With HSE06, we obtain for NiTa3 [#223] a Poisson's ratio (Hill average) of 0.294, a longitudinal speed of sound in a polycrystal of 4.788 km/s, a transverse speed of sound in a polycrystal of 2.585 km/s and an elastic Debye temperature of 339.1 K.
Calculations on KSmSe2 [R-3m] (at 0.5 GPa) with PBEsol (remark: without LO-TO splitting) yield a highest zone-center phonon frequency of 162 cm⁻¹.